Calculated properties

rev-vdW-DF2//r2SCAN+rVV10 gives the reaction O-H* + O-VO(OiPr)2* → (O)2VO(OiPr)* + iPrOH (later ligand exchange; following O-H* + VO(OiPr)3 → O-VO(OiPr)2* + iPrOH; the grafted V is bonded to one O of the surface) on amorphous SiO₂ with a surface OH concentration of 4.1 per nm² (1.45 nm² cell) (remark: r2SCAN+rVV10 missed its lab check on barriers; one patch of a glass that a learned potential made) a forward reaction barrier, Ea,fwd of 0.72 eV, a reverse barrier from the adsorbed products of 0.16 eV and a maximum uphill energy along the full pathway through desorption, from any state to any later one of 1.16 eV.